Computed values

compound  system  theory  remark  result
Mg diffusion along the Σ19 (331)[1-10] symmetric tilt grain boundary in fcc Al  -  r²SCAN  this method missed its lab check  ΔE_sub of Mg relative to the most stable Mg state there 0.00 eV; ΔE(Mg_Al–V_Al) vs. the lowest-energy Mg configuration there 0.22 eV; ΔE of the Mg interstitial or interstitialcy vs. the most stable Mg configuration there 0.39 eV
Mg diffusion along the coincidence interface of Cu(111) with Ti-terminated TiN(111)  matched at 4:3 surface cells, rotated by 30°, TiN strained by -2.4% and -2.4%  r²SCAN  this method missed its lab check; an idealized interface  ΔE_sub of Mg relative to the most stable Mg state there 0.00 eV; ΔE(Mg_Cu–V_Cu) vs. the lowest-energy Mg configuration there 0.71 eV